DFT results

Nb₄W₂Si₃Ge (Immm) by PET-MAD-S 1.6 (machine-learned potential) => shear modulus (Hill average) 109.2 GPa, Young's modulus (Hill average) 275.9 GPa, highest zone-centre vibration of the computed cell 447.6 cm⁻¹, energy relative to the Amm2 order -0.906 meV/atom, Poisson's ratio (Hill average) 0.264, longitudinal speed of sound in a polycrystal 5.936 km/s